At the r2SCAN level, the substitutional-interstitial V-O pair (V on the Cu site) in copper (Fm-3m) (108-site cell, d_pair = 1.80 Å, 4 host neighbors in common, CN(O–Cu) = 5) shows a V_rel(pair) − ΣV_rel(isolated defects) of -0.7 Å3, a largest shift in position of any host atom of 0.21 angstrom, a net Bader charge of vanadium of 1.17 e, a nearest V–Cu separation of 2.51 angstrom, an off-center displacement of V of 0.10 angstrom and a net Bader charge of oxygen of -1.16 e. At the r2SCAN level, the C-H pair (interstitial C and interstitial H) in RuAl (Pm-3m) (CsCl type structure, 108-site supercell, 1.99 Å apart, sharing 3 host neighbours, C beside 2 Al and 4 Ru, H beside 2 Al and 2 Ru) shows a V_rel(pair) − ΣV_rel(isolated defects) of 0.0 Å3, a largest shift in position of any host atom of 0.46 angstrom, a net Bader charge of carbon of -1.48 e, a nearest C–Al separation of 1.92 angstrom, a net Bader charge of hydrogen of -0.46 e and a nearest H–Al separation of 1.71 angstrom.